Simulation summary

At the HSE06 level, LaPtPdIn (space group P-6m2) (remark: doubtful: it includes the strain energy of another functional's geometry) shows a heat of formation of -1.04 eV/atom.
At the MACE-MPA-0 (machine-learned potential) level, EuCa2SnPb3 (space group C2/c) shows a heat of formation of -0.43 eV/atom.
At the HSE06 level, CaMg2S3 (space group Immm) shows a heat of formation of -1.80 eV/atom.
According to MACE-MPA-0 (machine-learned potential), ZrIrCoZn (space group F-43m) has a heat of formation of -0.45 eV/atom.
According to BEEF-vdW, Co5Ni4Cu3 (space group Cm) (remark: doubtful: it includes the strain energy of another functional's geometry) has a heat of formation of 0.10 eV/atom.
At the r2SCAN+rVV10 level, Ba3MnN3 (space group P63/m) (remark: doubtful: it includes the strain energy of another functional's geometry) shows a heat of formation of -0.89 eV/atom.
According to r2SCAN+D4, Mg3Au2In (space group P4/mmm) (remark: doubtful: it includes the strain energy of another functional's geometry) has a heat of formation of -0.46 eV/atom.
According to r2SCAN+D3(BJ), SrRhZnIn (space group R3m) has a heat of formation of -0.41 eV/atom.
At the PET-OMAD-S (machine-learned potential) level, Sb4In2SeS7Cl2 (space group P1) shows a heat of formation of -0.49 eV/atom.
At the r2SCAN+D3(BJ)-ATM+SOC level, a 2D sheet of In3Se4 (space group R-3m) (number of layers: 1) (remark: doubtful: it includes the strain energy of another functional's geometry) shows a heat of formation of -0.63 eV/atom.
According to MS-B86bl, ordered Ba2.5Sr1.5CaZn (space group Imm2) (remark: doubtful: it includes the strain energy of another functional's geometry) has a heat of formation of -0.03 eV/atom.
According to HSE06+D3(BJ), a sheet of NbSeTe (space group R3m) (1 layer) (remark: doubtful: it includes the strain energy of another functional's geometry) has a heat of formation of -0.52 eV/atom.
At the AM05 level, Y3PTe2 (space group P-3m1) (remark: doubtful: it includes the strain energy of another functional's geometry) shows a heat of formation of -1.54 eV/atom.
At the MACE-MPA-0 (machine-learned potential) level, RbK2ReO4 (space group I-4) shows a heat of formation of -1.76 eV/atom.
According to rVV10, VB2F8 (space group C2/m) has a heat of formation of -2.77 eV/atom.
At the rev-vdW-DF2 level, YRh2Bi2 (space group Pmmn) (remark: doubtful: it includes the strain energy of another functional's geometry) shows a heat of formation of -0.37 eV/atom.